Calculated properties

| formula | space group | system | functional | remark | result |
|---|---|---|---|---|---|
| LiCdSeH | R-3m | - | PBEsol0 | - | calculated lowest direct band-gap energy E_dir 3.436 eV |
| SnPtSe4 | Imma | - | SCAN | - | E_f -0.44 eV per atom |
| NaZnF3 | R3c | - | LDA | without LO-TO splitting | highest optical phonon frequency at Γ 536 cm⁻¹ |
| Ag2Te2O7 | Imma | +0.75% biaxial strain in the (001) plane | r²SCAN | - | E(ε) − E(0) 0.905 meV/atom; half-trace of the in-plane stress tensor (compression negative) 1.682 GPa |
| Sc2FeVO6 | R3 | -1.6% biaxial strain in the (0001) plane | rMS-RPBEl | - | net spin moment 0.42 μB per atom |
| Mo3GeSi5 | I4mm | (110)-plane biaxial strain: +2% | r²SCAN | - | lattice parameter a 3.245 Å; cell parameter along the c axis 24.14 Å; mass density 6.546 g/cc; mean nearest-neighbour distance 2.609 Å; shortest Mo–neighbor distance in the first coordination shell 2.603 Å; longest Mo–X distance (X = first-shell neighbor) 2.846 Å |
| Ta4InSnC2 | P-6m2 | - | HSE06 | without LO-TO splitting | highest optical phonon frequency at Γ 682 cm⁻¹ |
| C6H3F3 | C2/c | at 3 GPa | HSE06+D3(BJ) | - | average electron effective mass 2.59 m_0 |
| rock-salt SnP | Fm-3m | - | HSE06 | - | calculated electronic band gap 0.00 eV |
| Sc5FeAg4 | P4/mmm | - | PET-OMat-S (machine-learned potential) | - | volume 19.2 Å³/atom |
| Ba3Hf2S7 | I4/mmm | +2.4% shear strain between [110] and [001] | r²SCAN | - | hole effective mass (harmonic mean over directions) 0.814 m_0; E(ε) − E(0) 1.283 meV/atom; shear stress 0.650 GPa |
| VNi7 | Fm-3m | - | OFR2 | - | density of states N(E) averaged over approximately EF ± 0.2 eV 1.172 states/eV per atom; spin polarization near EF -47.61 %; largest local spin magnetic moment μ_spin 0.761 μB |